Calculated properties

According to r2SCAN+rVV10, CO adsorbed on hydroxylated tetragonal SrTiO3(001), SrO-terminated, with 3.3 OH bridging two Sr and 3.3 lattice OH per nm² (molecular adsorbate, areal density 0.83 nm⁻²) (remark: the real surface's reconstruction is left out; the surface is metastable, as it has a lower form; a bond of the surface opens) has a shortest bond from adsorbate O to surface Sr of 2.61 Å, a shortest bond from adsorbate C to surface Sr of 2.71 Å, a shortest bond from adsorbate C to surface O of 1.38 Å and a largest change in C-O bond length on adsorption of 0.125 Å.